Calculated properties

1. Al3In3PAs5 (Pm), substitutional Te impurity at the As site (TeAs) (site 3 of 5), sublattice concentration 1/10: LDA (remark: doubtful: it includes the strain energy of another functional's geometry) ΔE_sub 0.77 eV
2. GaTi2C MAX phase (P63/mmc), substitutional Mn impurity at the Ga site (MnGa), sublattice concentration 1/8: SevenNet-l3i5 (machine-learned potential) ΔE_sub 1.65 eV
3. Mo2WTaSe8 (P-6m2), substitutional Cr impurity at the Mo site (CrMo), sublattice concentration 1/6: r2SCAN+rVV10 ΔE_sub 1.20 eV
4. Y2ScRh3 (P4/mmm), Mg substituting for Sc, 1 in 4: r2SCAN DOS near E_F (about ±0.4 eV) 0.403 states/eV per atom
5. Ta2Mo2C3 (C2/m), (010) surface, 6.2 Å film: AM05 DOS near E_F (about ±0.2 eV) 0.665 states/eV per atom
6. MoVTa4C4 (P-1), neutral Ta vacancy (Vac_Ta) (site 1 of 2), 30-atom simulation cell: HSE06 DOS near E_F (about ±0.4 eV) 0.295 states/eV per atom
7. Al5Ga3P6As2 (Pm), neutral Al vacancy (VAl) (site 2 of 5), pure-element reservoirs, 32-atom supercell: PET-OMat-S+D3(BJ) (machine-learned potential) defect formation energy 4.99 eV
8. inverse Heusler SnRuMn2, substitutional Ga impurity at the Sn site (GaSn), sublattice concentration 1/8: r2SCAN (remark: doubtful: the run may have ended in a false, metastable or unconverged electronic or spin state) DOS near E_F (about ±0.4 eV) 0.373 states/eV per atom, spin polarisation in the vicinity of the Fermi level 28.08 %, M_tot per cell 63.05 Bohr magnetons, largest atomic spin magnetic moment 3.977 Bohr magnetons
9. AlSr2BaO (Pmmm), neutral Sr vacancy (VSr), 30-atom simulation cell: TASK DOS near E_F (about ±0.4 eV) 0.634 states/eV per atom
10. Zr3SSe5 (Cm): r2SCAN+D3(BJ) m_h* (harmonic average over directions) 0.583 m_0
11. LuBiO3 (R3c), (11-20) surface, 11.8 Å film: PBEsol ionization potential 5.62 eV
12. ZnSb2Te (R3m): r2SCAN+D4 calculated energy of the lowest unoccupied state relative to the highest occupied state 0.100 eV